rev-vdW-DF2 gives In2Ga4SeS5 [Cm] (+3.6% shear strain between [010] and [100]) a calculated band gap of 0.84 eV. PET-OMat-S+D3(BJ) (machine-learned potential) gives hexachlorobenzene (C₆Cl₆) a V/N of 18.8 A^3/atom.